Calculated properties

r2SCAN meta-GGA run on SrLu7Nb8C16 [P-1] finished: mean atomic volume = 13 Å³/atom
r2SCAN meta-GGA run on CeAl4 [I4/mmm] finished: mean atomic volume = 21 Å³/atom
r2SCAN meta-GGA run on Sc₃GaO₆ [#206], no spin finished: mean atomic volume = 11 Å³/atom
r2SCAN meta-GGA run on Sr₉Ca₁₇PbO₂₇ [#160] finished: mean atomic volume = 15 Å³/atom
r²SCAN+U run on Mg₂VO₄ [#141] finished: mean atomic volume = 10 Å³/atom
r2SCAN meta-GGA run on Hf₃FeN [#63] finished: mean atomic volume = 16 Å³/atom
r2SCAN meta-GGA run on strontium aluminum niobate [#225] finished: mean atomic volume = 12 Å³/atom
GGA-PBEsol run on InAlO₂ [#166] finished: mean atomic volume = 12 Å³/atom
r²SCANh run on Al₅Sb₃Te₃ [#25] finished: mean atomic volume = 31 Å³/atom
r2SCAN meta-GGA run on Ti₄ZnIn₃ [#123] finished: mean atomic volume = 18 Å³/atom
r2SCAN meta-GGA run on Ag₉Si₂O₈(NO₃) [#1] finished: mean atomic volume = 14 Å³/atom
r²SCAN+rVV10 run on Co₂Nb₄Se₁₃ [#12] finished: mean atomic volume = 22 Å³/atom
GGA-PBEsol run on Ti₃Cd₃O [#227] finished: mean atomic volume = 16 Å³/atom
r2SCAN meta-GGA run on MgHgSi₂As₄ [#82] finished: mean atomic volume = 24 Å³/atom
r2SCAN meta-GGA run on B20 PtAl [P213] finished: mean atomic volume = 15 Å³/atom
HSE06+D3 run on Ga2SbAs [I-42d] finished: mean atomic volume = 25 Å³/atom